Crystal; Symmetry; System; Method; Remark; Net magnetic moment [μB/atom]
BaCoAsO6; P312; on the lattice of BaRhAsO6; HISS; -; 0.2
ScErO2; R-3m, No. 166; -; DFT (PBEsol); -; 0.7
Ga3Co4Mn; R-3m, No. 166; -2.4% biaxial strain in the (0001) plane; DFT (r2SCAN); -; 0.7
YMn2Ge2; I4/mmm; -; DFT (r2SCAN); -; 1.5
AuFeBa2N; P4/mmm, No. 123; -; DFT (PBEsol); -; 0.1
CuCrTe4; P2/m, No. 10; -1.5% biaxial strain in the (100) plane; DFT (LDA); -; 0.4
CoAuNa2O4; Cm, No. 8; -; DFT (PBEsol); doubtful: it relaxed to a cell whose proportions differ from the given one's by over 8%; 0.0
NiFe5; P4/mmm, No. 123; +1.5% uniaxial strain along [001]; DFT (PBEsol); not the ground state; 2.0
ZrCo2P2; I4/mmm; -; DFT (LDA); -; 0.2
IrCoTa2Zr2Si4; C222, No. 21; -; PBEsol+SOC; -; 0.1
MnScAsO; P4/nmm, No. 129; +1% biaxial strain in the (001) plane; DFT (PBEsol); -; 0.4
V4Te7Se; P3m1, No. 156; -; HSEsol; -; 0.5
Eu2CdBi2; Cmc21; -; DFT (r2SCAN); -; 2.8
Cd3MnO4; Pmmm, No. 47; -; DFT (LDA); not the ground state; 0.6
PbCoFeMo; F-43m, No. 216; -; DFT (PBEsol); -; 0.7
DyCsS2; P63/mmc, No. 194; -; MS-B86bl; -; 1.2